tetragonal ordered In₀.₂₅Ga₀.₅Al₀.₂₅Sb (space group I4̄, tetragonal), +3% uniaxial strain along [110], other dimensions held by HSE06 => calculated energy band gap 0.66 eV
tetragonal Nb₂Si (space group I4/mcm, tetragonal) by r²SCAN (remark: without LO-TO splitting) => highest phonon wavenumber at q = 0 (without LO–TO splitting) 421 cm⁻¹